SrPt2SnGe (space group P4/nmm, #129) by DFT (LDA) (remark: doubtful: it includes the strain energy of another functional's geometry) -> E_form -0.81 eV/atom
Mo4CoRh (space group F-43m) by SevenNet-l3i5 (machine-learned potential) -> E_form 0.38 eV/atom
Sr2MgBi2 (space group Cmc2_1, #36) by hybrid DFT (HSE06) (remark: doubtful: it includes the strain energy of another functional's geometry) -> E_form -0.92 eV/atom
Ag2SnSe2Te (space group Cmc2_1, #36) by DFT-PBEsol -> E_form -0.14 eV/atom
VSb3N5 (space group Cm, #8) by MACE-MPA-0 (machine-learned potential) -> E_form 0.24 eV/atom
MgAg2TeSe4 (space group Imma, #74), Imma ordering, 62% unlike pairs by WC (remark: doubtful: it includes the strain energy of another functional's geometry) -> E_form -0.34 eV/atom
Ce2CuAgO2S2 (space group P2_1/m, #11) by SevenNet-l3i5 (machine-learned potential) -> E_form -1.92 eV/atom
LaZnSi (space group P-6m2) by DFT-PBEsol -> E_form -0.65 eV/atom
NiPtAgCuGa4 (space group Pmm2, #25) by SevenNet-l3i5 (machine-learned potential) -> E_form -0.18 eV/atom
PdIn2 (space group I4/mcm, #140) by revTPSS (remark: doubtful: it includes the strain energy of another functional's geometry) -> E_form -0.41 eV/atom
ScCuTe2 (space group R-3m) by vdW-DF -> E_form -0.66 eV/atom
Au2HgSiSe4 (space group I-42m, #121) by SCAN (remark: doubtful: it includes the strain energy of another functional's geometry) -> E_form -0.13 eV/atom
Ag3NbS3Te (space group R3m, #160) by hybrid DFT (HSE06) -> E_form -0.54 eV/atom
LaVMnP2 (space group I-4m2, #119) by SCAN+rVV10 (remark: doubtful: it includes the strain energy of another functional's geometry) -> E_form -1.06 eV/atom
Nb2TaW6 (space group C2/m, #12) by PET-OMat-S (machine-learned potential) -> E_form -0.06 eV/atom
Zr3NbFe2 (space group P4/mmm, #123) by r2SCAN+rVV10 -> E_form 0.06 eV/atom